TASK predicts that a regular Si-Si bond with added S near the SiO₂/Si(001) interface (model 2) (1.9 Å into the Si from interface 1) (remark: one site in one model; shallow levels aren't counted; the passivant doesn't stay bonded at the defect; the defect moves or rebonds away from this site) has a stable defect charge state q from VBM to CBM of Si of 0.00 e. HSE06 gives an O vacancy near the interface of HfO₂/SiO₂ on the Si(001) substrate (2.7 Å into the amorphous SiO2 from interface 2, the first interface of SiO2 with HfO2, at a site bonded to 2 Si) (remark: one site in one model; shallow levels aren't counted) a stable defect charge state q from VBM to CBM of Si of 0.00 e. TASK predicts that O_i close to the Si(001)–Si₄O₅N₂ boundary (0.5 Å into the amorphous Si4O5N2 from interface 2, bonded to 2 Si at charge 0) (remark: one site in one model; shallow levels aren't counted; the defect moves or rebonds away from this site) has a stable defect charge state q from VBM to CBM of Si of 0.00 e. r2SCAN gives an O vacancy near the interface of Al2O3 on Si(001) (0.2 Å into the amorphous Al2O3 from interface 1, the upper (001) face of Si against Al2O3, at a site bonded to 1 Al + 2 Si) (remark: one site in one model; shallow levels aren't counted) a stable defect charge state q from VBM to CBM of Si of 0.00 e. HISS predicts that the nitrogen dangling bond (two silicon neighbors) with added fluorine close to the interface between Si₃N₄ and (001) silicon (0.6 Å into the amorphous Si3N4 from interface 2) (remark: one site in one model; shallow levels aren't counted; a lower structure may be missing) has a stable defect charge state q from VBM to CBM of Si of 0.00 e. HISS gives the H-terminated Si dangling bond (Si2O≡Si-H) near the HfO₂/Si(001) interface (0.5 Å into the Si from interface 1, the upper (001) face of Si against HfO2) (remark: one site in one model; shallow levels aren't counted; a lower structure may be missing) a stable defect charge state q from VBM to CBM of Si of 0.00 e. r2SCAN gives the nitrogen dangling bond (two silicon neighbors) with added hydrogen close to the interface between Si₂N₂O and (001) silicon (0.4 Å into the amorphous Si2N2O from interface 1) (remark: one site in one model; shallow levels aren't counted; a lower structure may be missing) a stable defect charge state q from VBM to CBM of Si of 0.00 e.